{"formula": "aluminum (Al)", "sg": "Fm-3m, #225", "case": "interstitial Br atom, most stable site, Br next to 4 Al, Br taken from HBr with release of H2", "xc": "RPBE on rescaled r²SCAN geometries", "remark": "not checked against measurements; the small cell strains the interstitial, raising its energy", "dissolution energy neglecting zero-point vibrations [eV]": 4.97, "E_sol incl. r2SCAN ZPE [eV]": 4.98}
{"formula": "Rh_i in amorphous AlN", "case": "charge +2, Fermi level at mid-gap, mean over cells' lowest sites", "xc": "HSE06 on r²SCAN geometries", "remark": "not checked against measurements; a learned potential made the glass; charge or spin leaves the guest in some cells", "incorporation energy relative to an isolated Rh atom [eV]": -1.82}